Calculated properties

r2SCAN run on rhombohedral AlAs₂B in R3m, #160, at 15 GPa finished: change in volume = -11.83 %
PET-MAD-S 1.6 (machine-learned potential) run on trigonal Cs₆SSeTe₂ in P3, #143 finished: formation energy = -1.23 eV per atom
r2SCAN run on Mg3ZnO4 in Pmmm, at 4 GPa finished: calculated band gap = 3.90 eV
HSE06 run on rhombohedral AcF₆Ga in R3̄m, #166, at 4 GPa finished: lowest optical phonon at the zone centre (negative if imaginary) = -67.19 cm⁻¹
PBEsol run on cubic AlCu₄Zr in F4̄3m, #216 finished: volume = 13.6 Å³ per atom
r2SCAN run on tetragonal CoRhZr₂ in P4/mmm, #123 finished: calculated band gap = 0.00 eV
OFR2 run on rhombohedral SSe₂Te₂Zn₅ in R3m, #160 finished: density of states within about 0.2 eV of the Fermi level = 0.242 states/eV per atom
PBEsol run on Al7As2Sb5 in R3m, -1% uniaxial strain along [11-20] finished: calculated smallest direct gap = 0.318 eV